Simulation summary

TiCoNiZn in F-43m, neutral Zn_Ti defect, 32 atoms per supercell by DFT (r2SCAN) → density of states within about 0.4 eV of the Fermi level 0.696 states/eV per atom
Pt9InSn2 in P4/mmm by r²SCAN+D3(BJ)-ATM → density of states within about 0.4 eV of the Fermi level 0.438 states/eV per atom